Simulation summary

Ge2AlTaO6 in Pmm2, no. 25 | MACE-MPA-0 (machine-learned potential) | lowest optical phonon at the zone centre (negative if imaginary): -237.6 cm⁻¹
LaFeF6 in Fm-3m, no. 225, (110) in-plane biaxial strain of +1.6%, no out-of-plane cell relaxation | CAM-B3LYP | lowest optical phonon at the zone centre (negative if imaginary): 57.91 cm⁻¹